Calculated properties

At the HSE06 hybrid DFT level, the H_i-Si_N associate in β-silicon nitride (space group P63/m) (charge -1, spin 1/2, on the N site with 3 Si at a mean 1.74 Å, about C1 symmetry, nucleus: Si with 3 N at 1.71 to 1.79 Å and 1 Si at 2.14 Å, 2.14 Å from the atom with the most spin) (remark: this charge is never the stable one; the isotropic part lacks core polarization) shows an isotropic ²⁹Si hyperfine coupling a of 23.5 MHz and an axial ²⁹Si hyperfine coupling b (A∥ = a + 2b) of -2.33 MHz. At the harmonic transition-state theory on rev-vdW-DF2 level, the reaction TiCp2* → Ti(cyclo[CCHCHCHCH])(Cp)* + H* on N/Ti-terminated TiN(100) (remark: this method missed its lab check on barriers) shows a log10 of the forward rate constant in s⁻¹ (200 °C) of 6.3, a log10 of the forward rate constant in s⁻¹ (300 °C) of 7.5, a log10 of the forward rate constant in s⁻¹ (400 °C) of 8.3 and a log10 of the backward rate constant in s⁻¹ (300 °C, per site at unit coverages) of 9.3. According to optB86b-vdW on r2SCAN geometries, the Si_N defect in dimolybdenum nitride (space group I41/amd) (chemical-potential range limited by precipitation of the pure elements or by vacancies forming spontaneously, without other compounds as competing phases) (remark: not checked against measurements; the host's order may not be its lowest; the perfect host can distort, which makes this less sure) has a solution energy (Mo-rich, Si from bulk Si) of 3.70 eV and a solution energy (N-rich, Si from bulk Si) of 4.21 eV. At the DFT (PBEsol) level, C_i diffusion in o-hafnium dioxide (space group Pca21) (path: the lowest for long-range travel along one line, charge -2) (remark: a rival form or path lies close; not checked against measurements) shows a migration volume (positive if pressure raises the barrier) of 4.1 Å³, a slope of the migration barrier with tensile biaxial strain in the (001) plane of -161 meV/% and a slope of the migration barrier with tensile strain under uniaxial stress along [100] of -12 meV/%. At the HSE06 (partly with r2SCAN force constants) + T-matrix and Boltzmann transport level, the Cu_Ga defect in wurtzite gallium(III) nitride (space group P63mc) (1×10²⁰ defects per cm³ in the -1 charge state, 1 unpaired spin each, without phonon-carrier scattering, isotropic average) (remark: the same calculation in r2SCAN missed its lab check on dopants that give free carriers; the defect's scattering is probably a little low; leaves out scattering by the defect's spin or reorientation) shows a lattice thermal conductivity at 300 K (free paths limited by boundaries to 20 nm) of 16.5 W/(m K), a lattice thermal conductivity at 300 K (free paths limited by boundaries to 100 nm) of 33.9 W/(m K) and a lattice thermal conductivity at 300 K (free paths limited by boundaries to 1000 nm) of 52.2 W/(m K). According to r2SCAN on r2SCAN+rVV10 geometries, a C atom (bonded to 3 H and Si; one of 6 alike) of intact adsorbed SiMe3(NHSiMe3) on clean (110)-oriented RuAl surface (adsorption density 1.00 nm⁻²) (remark: at best metastable, as a reacted form is lower) has a Bader charge of C (ground state) of -0.75 e and a range of the initial-state C 1s shifts over the like atoms (highest less lowest) of 0.42 eV. At the LAK on r2SCAN geometries level, an O atom (bonded to 2 Ga and 1 Zn; 2.86 Å from the defect) at an O vacancy holding one H (charge -1; as H on metal; the missing O was bonded to 2 Ga and 1 Zn; nearest metals Zn at 1.7 Å, Ga at 1.7 Å, Ga at 2.9 Å, Ga at 3.5 Å and In at 3.8 Å) in amorphous InGaZnO4 of low density (4.75 g/cm³) (remark: such values missed their lab check; a learned potential made the glass; metals trap two of the electrons, and in HSE06 such forms are almost never as stable as charge +1) shows a quadrupole coupling C_Q of ¹⁷O of 4.37 MHz. According to ωB97M(2)//PBE0-D3(BJ), the gas-phase reaction Ta(NMe2)5 + H2 → TaH(NMe2)4 + HNMe2 (remark: not checked against measurements) has an activation enthalpy at 298 K (one step, from separated reactants) of 90.9 kJ/mol.